| crystal | space group | lab value | method | result |
|---|---|---|---|---|
| LaIn$_{2}$ intermetallic | P6/mmm, #191 | - | r2SCAN | crystallographic density D$_{x}$ 7.21 g/cm³; energy relative to competing phases 17 meV per atom; Fermi-level density of states 0.55 per eV per atom |
| BeNaBN$_{2}$ | Ima2, #46 | - | r2SCAN | crystallographic density D$_{x}$ 2.31 g/cm³; energy relative to competing phases 41 meV per atom; energy of cohesion 5.12 eV per atom |
| CuPt-type AgPt | - | - | r2SCAN | crystallographic density D$_{x}$ 15.70 g/cm³; energy relative to competing phases -26 meV per atom; energy of cohesion 4.36 eV per atom; Fermi-level density of states 0.39 per eV per atom |
| calcium tin fluoride (CaSn$_{2}$F$_{6}$) | Cmc2$_{1}$, #36 | - | r²SCAN+rVV10 | crystallographic density D$_{x}$ 4.64 g/cm³; energy relative to competing phases 28 meV per atom; energy of cohesion 4.64 eV per atom |
| strontium zinc antimonide (SrZn$_{2}$Sb$_{2}$) | P$\bar{3}$m1, #164 | - | r²SCAN+rVV10 | crystallographic density D$_{x}$ 5.73 g/cm³; energy relative to competing phases -34 meV per atom; energy of cohesion 2.77 eV per atom |
| Ag3InSe2I2 | P-4m2 | - | r²SCAN+rVV10 | crystallographic density D$_{x}$ 5.74 g/cm³; energy relative to competing phases 25 meV per atom; energy of cohesion 2.92 eV per atom |
| NbOBr2F | Imm2 | - | rev-vdW-DF2 | crystallographic density D$_{x}$ 3.91 g/cm³ |
| Ni2In3 | P-3m1 | - | PBEsol | crystallographic density D$_{x}$ 8.86 g/cm³; Fermi-level density of states 0.33 per eV per atom |
| yttrium sulfide (Y$_{5}$S$_{4}$) | R$\bar{3}$m, #166 | - | r2SCAN | crystallographic density D$_{x}$ 4.63 g/cm³; energy relative to competing phases 26 meV per atom; energy of cohesion 5.60 eV per atom; Fermi-level density of states 0.56 per eV per atom |
| HfMoTe | P4/nmm | - | r²SCAN+rVV10 | crystallographic density D$_{x}$ 10.20 g/cm³; energy of cohesion 5.48 eV per atom; Fermi-level density of states 0.264 per eV per atom |
| BiOCl | Pnma | BiOCl (phase not stated): density = 7.72 g/cm³ (288 K, described as white, amorphous) | r²SCAN+rVV10 | crystallographic density D$_{x}$ 7.44 g/cm³; energy relative to competing phases 87 meV per atom; energy of cohesion 3.65 eV per atom |
| ordered Hf$_{0.75}$Ti$_{0.25}$O$_{2}$ | P2, #3 | - | r2SCAN | crystallographic density D$_{x}$ 8.40 g/cm³; energy relative to competing phases 33 meV per atom; energy of cohesion 7.52 eV per atom |